Calculated properties

tetragonal TaTiGe2Sb2 (P4mm) by r²SCAN => plasma frequency 2.95 eV, rms electron group velocity at EF 4.32 ×10⁵ m/s, ρ0λ product 27.2 ×10⁻¹⁶ Ω m², min. plasma freq. 1.45 eV, largest principal value of ωp 3.47 eV, resistivity scaling figure of merit ρλ for the best axis 20.3 ×10⁻¹⁶ Ω m²
tetragonal AlCuPt6 (P4/mmm) by r²SCAN => electron occupation of the 5d subshell per platinum atom 9.0, band center ε_5d − EF of occupied Pt states -3.56 eV, electron occupation of the 3d subshell per copper atom 9.7, band center ε_3d − EF of occupied Cu states -2.34 eV, electron occupation of the 3p subshell per aluminum atom 2.1, band center ε_3p − EF of occupied Al states -5.12 eV